| Formula | Case | Theory | Remark | Change in the ferromagnetic slab's spin moment on coating [μB per molecule] |
|---|---|---|---|---|
| bare Ni(111) | ordered monolayer of the phosphonic acid C8H19O3P (R-PO(OH)2 → RPO3H* + ½ H2, R = octyl), 3.85 molecules per nm², 1 per cell | r2SCAN+rVV10 on rev-vdW-DF2 geometries | not checked against measurements; uncertain by about 0.2 μB | 0.2 |